{"formula": "H-terminated Si(111) (one H per surface Si atom)", "case": "etch step (*Si)SiH2Cl → *SiCl + SiH2(g) (SiH2 leaving), 1.15 nm² supercell", "xc": "r2SCAN+rVV10", "remark": "the saddle covers only part of the step; the saddle may be that of another motion", "change in the cell's outward dipole (at the transition state, from the surface before the step) [e Å]": -0.28, "Hirshfeld charge of the reacting Cl atom (at the transition state) [e]": 0.04}
{"formula": "the gas-phase dissociative ionization e⁻ + (SiMe2O)3 → C6H17O3Si3 (SMILES [CH2][Si]1(C)O[Si](C)(C)O[Si](C)(C)O1) + H⁺ + 2 e⁻", "case": "parent molecule: hexamethylcyclotrisiloxane", "xc": "PBE0-D3(BJ)//ωB97X-D3(BJ)", "remark": "not checked against measurements", "thermochemical threshold energy at 0 K [eV]": 17.85}
{"formula": "gallium arsenide", "sg": "P63mc", "case": "glide on (11-22) with slip vector 1/3[-1-123], glide plane in the 1.28 Å interlayer gap", "xc": "PBEsol on r2SCAN geometries", "remark": "not checked against measurements", "unstable stacking fault energy (relaxed only along the normal) [mJ/m²]": 1711}
{"formula": "gas-phase dissociation Ti(MeCp)Cl3⁻ → Ti(MeCp)Cl2⁻ + Cl", "xc": "ωB97M-V//ωB97X-D3(BJ)", "remark": "not checked against measurements", "dissociation energy at 0 K [eV]": 4.28}
{"formula": "gas-phase reaction Hf(NMe2)(OiPr)3 → Hf(NMe2)(OiPr)2 + OiPr", "xc": "ωB97M-V//PBE0-D3(BJ)", "remark": "not checked against measurements", "bond dissociation enthalpy at 298 K [kJ/mol]": 499.3, "Gibbs energy of reaction at 298 K and 1 bar [kJ/mol]": 443, "Gibbs energy of reaction at 500 K and 1 bar [kJ/mol]": 402, "Gibbs energy of reaction at 700 K and 1 bar [kJ/mol]": 361}
{"formula": "amorphous InGaZnO_x (In/Ga/Zn molar ratio 4/1/1)", "case": "In atom (neighbours O at 2.07, 2.11, 2.12 and 2.29 Å; H at 2.40 Å; nearest metal Zn at 2.90 Å; 1.94 Å from the defect) at an O vacancy holding one H (charge 0; as H on metal; the missing O was bonded to 2 In, 1 Ga and 1 Zn; nearest metals Zn at 1.9 Å, In at 1.9 Å, Zn at 2.7 Å, In at 2.7 Å and In at 3.5 Å)", "xc": "LAK on r2SCAN geometries", "remark": "a learned potential made the glass; it may ionize in a larger cell; this form is never the stable one in HSE06", "net s spin on the atom (in its PAW sphere) [electrons]": 0.052, "net p spin on the atom (in its PAW sphere) [electrons]": 0.047, "net d spin on the atom (in its PAW sphere) [electrons]": 0.009}
{"formula": "gas-phase dissociative ionization e⁻ + RhCp(C2H4)2 → Rh(C2H4)2⁺ + Cp + 2 e⁻", "xc": "ωB97M-V//ωB97X-D3(BJ)", "remark": "not checked against measurements; a ground state's spin is unsure", "thermochemical threshold energy at 0 K [eV]": 10.29}
{"formula": "atomic chlorine on the bare TiC(100) surface", "case": "adsorbate surface density 0.82 × 10¹⁸ m⁻²", "xc": "rev-vdW-DF2", "shortest bond from adsorbate Cl to surface Ti [Å]": 2.33}
{"formula": "the aqueous cleavage of the Si-F bond of Si(OSiH3)(OH)2-F (a cluster model of fluorinated SiO2) by water", "case": "3 further explicit waters, in pure water, associative path", "xc": "LC-ωPBE-D3(BJ)/SMD//B3LYP-D4", "remark": "this method missed its lab check", "Gibbs energy of the product complex relative to the separated reactants (25 °C) [kJ/mol]": 25.3}
{"formula": "Cu(111) (clean surface)", "case": "inhibitor layer of pyrrole (bound by pyrrole → C4H4N* + ½ H2), 1.48 nm² surface unit cell", "xc": "RPBE//r2SCAN+rVV10", "remark": "r2SCAN+rVV10 missed its lab check on layers' densities and losses; the full layer is unfavourable at 200 °C and 100 Pa", "saturation coverage (until sites run out or further molecules gain over 0.5 eV less than the first) [molecules per nm²]": 4.0}
{"formula": "tetragonal (P4mm) BaTiO3(001) sandwiched between short-circuited Ir(001) electrodes", "case": "16 cation planes thick, ending in TiO2 below and BaO above, fcc Ir strained to fit the film, abrupt single-domain model, polarized away from the top interface, planes counted from the interface that the polarization points away from", "xc": "r2SCAN+rVV10", "remark": "not checked against measurements", "density of states at the Fermi level in cation plane 7 [per eV per cation]": 0.0013, "density of states at the Fermi level in cation plane 8 [per eV per cation]": 0.11, "density of states at the Fermi level in cation plane 9 [per eV per cation]": 0.0019, "density of states at the Fermi level in cation plane 10 [per eV per cation]": 0.18, "density of states at the Fermi level in cation plane 11 [per eV per cation]": 0.0028, "density of states at the Fermi level in cation plane 12 [per eV per cation]": 0.27}
{"formula": "monoclinic Hf0.5Zr0.5O2 of space group P21/c doped with Ga (3.12% of cation sites) and Sc (3.12% of cation sites), compensated by vacancies on 1.56% of O sites", "case": "zero external stress, random alloy modelled by one Hf15Zr15GaScO63 SQS", "xc": "r2SCAN+rVV10", "remark": "not checked against measurements", "energy relative to the polar Pca21 phase [meV per formula unit]": -38.0}
{"formula": "RuF(ad) + H(ad) → Ru(ad) + HF(ad) on Ru(0001)", "xc": "optB88-vdW//rev-vdW-DF2", "remark": "this method puts whole depositions too far uphill", "reaction energy (each species adsorbed separately) [eV]": 1.47}
{"formula": "unsupported (112) nanosheet comprising 8 cationic layers of t-ZrO2 (P42/nmc)", "case": "reference cell for hkl: 3.6 × 3.6 × 5.2 Å, adsorbate loading per face: 1 HCl per 37 Å²", "xc": "r2SCAN+rVV10", "remark": "not checked against measurements; it may have no barrier to the lower form; sensitive to the arrangement of H; only metastable", "mean bond length of Cl bound to 1 cation (at the face with the lower vacuum level) [Å]": 2.43, "mean Bader charge of Cl bound to 1 cation (at the face with the lower vacuum level) [e]": -0.68, "mean bond length of O bound to 3 cations (at the face with the lower vacuum level) [Å]": 2.10, "mean Bader charge of O bound to 3 cations (at the face with the lower vacuum level) [e]": -1.30, "mean bond length of OH bound to 1 cation (at the face with the lower vacuum level) [Å]": 1.91, "mean Bader charge of OH bound to 1 cation (at the face with the lower vacuum level) [e]": -0.60}
{"formula": "6-atom Au cluster on bare W-terminated WC(0001)", "case": "most stable configuration found, no reaction with the surface", "xc": "DFT-PBEsol", "remark": "the same calculation in r2SCAN+rVV10 missed its lab check; a larger cell may hold a lower, longer shape", "binding energy per atom against isolated adatoms (positive if bound) [eV]": 0.13, "energy to detach one atom as an isolated adatom [eV]": 0.21, "energy per atom relative to the bulk metal [eV]": -0.44, "binding energy per atom against free atoms (positive if bound) [eV]": 4.18, "energy to split into adsorbed clusters of 4 and 2 atoms [eV]": 0.38, "energy to split into adsorbed clusters of 3 and 3 atoms [eV]": 0.42}
{"formula": "glassy Ga2O3", "case": "O atom (bonded to 3 Ga; 2.35 Å from the defect) at interstitial H (charge -1; as H on metal; nearest metals Ga at 1.7 Å, Ga at 1.8 Å, Ga at 2.6 Å, Ga at 3.2 Å and Ga at 3.4 Å)", "xc": "DFT-r2SCAN", "remark": "such values missed their lab check; a learned potential made the glass; usually not the lowest form at this charge", "quadrupole coupling C_Q of ¹⁷O [MHz]": 5.59, "field-gradient asymmetry η": 0.63}
{"formula": "rutile germanium dioxide", "case": "Ga hopping between interstitial positions, path: the lowest for long-range travel along one line, charge +3", "xc": "DFT-r2SCAN", "remark": "a rival form or path lies close; not checked against measurements", "migration volume (positive if pressure raises the barrier) [Å³]": -0.5, "slope of the migration barrier with tensile biaxial strain in the (001) plane [meV/%]": -81, "slope of the migration barrier with tensile strain under uniaxial stress along [100] [meV/%]": -21}
{"formula": "reaction CH2C(C)CH* → CH2CC* + CH* on Al-terminated RuAl(100) precovered with 1.9 tmm per nm²", "case": "1.07 nm² cell, tmm: trimethylenemethane", "xc": "optB88-vdW//rev-vdW-DF2", "remark": "not checked against measurements", "reaction energy (each species adsorbed separately) [eV]": 0.18}
{"formula": "gas-phase reaction Si3H8 + NH3 → SiH2(SiH3)(NH2) + SiH4", "xc": "CCSD(T)//PBE0-D3(BJ)", "remark": "not checked against measurements; the barrier from the reactants' complex may be much higher", "activation enthalpy at 298 K (one step, from separated reactants) [kJ/mol]": 159.8}
{"formula": "beta-Si3N4 (0001) with 6.0 OH and 6.0 NH groups per nm²", "case": "reaction O-H* + Hf(NO3)4 → O-Hf(NO3)3* + HNO3, 1.50 nm² surface unit cell", "xc": "HSE06-D3(BJ)//r2SCAN+rVV10", "remark": "r2SCAN+rVV10 missed its lab check on barriers; includes a surface proton's move; the slab has a lower form", "activation barrier (from the adsorbed state) [eV]": 1.08}
{"formula": "amorphous In-Ga mixed oxide with a molar In-to-Ga ratio of 1:1", "case": "O atom (bonded to 2 In and 1 Ga at 1.88 to 2.12 Å), defect-free quenched configuration #1", "xc": "r2SCAN with semicore states", "remark": "such values missed their lab check; a learned potential made the glass", "quadrupole coupling C_Q of ¹⁷O [MHz]": 5.91}
{"formula": "4H-SiC(0001) with all other sites capped by H", "case": "reaction SiHCl(g) → SiHCl* (addition to dangling bonds; one Si atom bonds to the bare site) at a bare Si atom, H bonded to a neighbouring Si, A = 0.98 nm² per cell", "xc": "ωB97M-V//r2SCAN+rVV10 with a CCSD(T) cluster correction", "remark": "not checked against measurements", "reaction energy (from the separated reactants to the product) [eV]": -2.16}
{"formula": "gaseous Zn(SH)2", "case": "name: bis(sulfanyl)zinc", "xc": "binary-encounter-Bethe (BEB) theory on Hartree-Fock orbitals with an ωB97M-V threshold", "remark": "not checked against measurements", "total electron-impact ionization cross section at 70 eV [Å²]": 10.7, "total electron-impact ionization cross section at 100 eV [Å²]": 10.2, "total electron-impact ionization cross section at 200 eV [Å²]": 7.95, "total electron-impact ionization cross section at 500 eV [Å²]": 4.77, "total electron-impact ionization cross section at 1000 eV [Å²]": 2.96}
{"formula": "methylated amorphous SiO2 (a model of SiOCH), with 2.8 Si-CH3 and 1.4 OH per nm²", "case": "reaction [C2H3O2]* + Ru(chd)(CO)3 → [C2H3O2]Ru(chd)(CO)2* + CO (Ru(chd)(CO)3 = tricarbonyl(1,3-cyclohexadiene)ruthenium) at a full inhibitor layer of acetic acid (bound by AcOH + OH* → C2H3O2* + H2O; 0.7 per nm²), 1.45 nm² cell, gas at 10 Pa", "xc": "transition-state theory on r2SCAN+rVV10", "remark": "not checked against measurements; an unconfirmed saddle; one patch of a glass that a learned potential made; the slab may have a lower form; with estimated vibrations", "log10 of the prefactor of the reaction from the adsorbed state in s⁻¹ (250 °C)": 13.7, "log10 of the rate constant of the reaction from the adsorbed state in s⁻¹ (250 °C)": -4.9}
{"formula": "Al2O3 layer on the (110) surface of In0.5Ga0.5As", "case": "O atom (bonded to 3 Al at 1.75 to 1.80 Å; 5.2 Å into the amorphous Al2O3 from the interface) in a stack", "xc": "r2SCAN ΔSCF on HSE06 geometries", "remark": "atoms' shifts narrowly missed their lab check; one small model of the interface; the alloy is an ordered stand-in", "core-level O 1s binding-energy shift (relative to the mean line inside the amorphous Al2O3) [eV]": -0.68}
{"formula": "Ga substituting for N in free-standing single-layer h-BN", "xc": "r2SCAN+rVV10 + SOC", "remark": "the conduction band edge is a weakly bound state; such values missed their lab check", "transition level below conduction band (+1/0) [eV]": 4.13, "transition level below conduction band (0/-1) [eV]": 1.30}
{"formula": "rutile-phase TiO2 containing 2 Bi in place of Ti and 1 vacant O site per 16 formula units", "case": "lowest-energy ordering found, stress-free Cm structure, ideal rutile setting with a ≤ b, clamped single-domain response at 0 K", "xc": "DFT-PBEsol", "remark": "the same calculation in r2SCAN+rVV10 missed its lab check; the rutile cell can't hold a distortion that may lower it; the cell is polar, so this may be a frozen ferroelectric's response; undoped rutile TiO2 comes out much too soft", "mean static permittivity": 177, "static permittivity along a": 170, "static permittivity along b": 170, "static permittivity along c": 191}
{"formula": "fragmentation of adsorbed Al(CH3)Cl into AlCl and CH3 adspecies on Al-terminated Al3Ta(110)", "xc": "optB88-vdW//rev-vdW-DF2", "remark": "the same calculation in rev-vdW-DF2 missed its lab check; the saddle has no imaginary mode on a rigid slab", "activation barrier from the adsorbed reactant [eV]": 0.74}
{"formula": "magnesium aluminum silicide (MgAlSi)", "sg": "Pnma", "case": "single-crystalline, (110) top surface, in-plane current with I ⟂ [1-10], specularity parameter p = 0 at all surfaces", "xc": "r2SCAN + a Boltzmann size-effect model", "remark": "not checked against measurements; its bulk resistivity comes from a calculation that missed its lab check", "square-wire resistivity at 295 K (5 nm wide) [μΩ cm]": 34.6, "square-wire resistivity at 295 K (10 nm wide) [μΩ cm]": 23.1, "square-wire resistivity at 295 K (20 nm wide) [μΩ cm]": 16.8}
{"formula": "amorphous InGaZnO_x (In/Ga/Zn molar ratio 2/2/1)", "case": "In atom (neighbours O at 2.17, 2.19, 2.22, 2.24, 2.24 and 2.25 Å; nearest metal Ga at 2.93 Å; 2.3 Å from the defect) at interstitial H (charge +1; as a hydroxyl; nearest metals In at 2.3 Å, Ga at 2.6 Å, In at 2.6 Å, In at 2.7 Å and Ga at 2.9 Å)", "xc": "r2SCAN ΔSCF", "remark": "not checked against measurements; a learned potential made the glass; without the cell's charged background, about 0.2 eV higher per unit of positive charge", "core-level In 3d binding-energy shift (relative to its element's mean in the defect-free film) [eV]": 0.40}
{"formula": "Pt interstitial impurity inside a free-standing octahedral (1T) PtS2 monolayer", "xc": "DFT-HSE06", "remark": "the same atoms are lower as another defect; not checked against measurements", "binding energy of the free neutral atom to the sheet (positive if bound) [eV]": 2.05}
{"formula": "C", "sg": "Fd-3m", "case": "interstitial Ar, with the pure elements as reservoirs", "xc": "rev-vdW-DF2 with HSE06 band edges", "remark": "a lower state may be missing; not checked against measurements", "formation energy with Fermi level in mid gap [eV]": 26.63, "most stable charge with Fermi level in mid gap [e]": 0.00}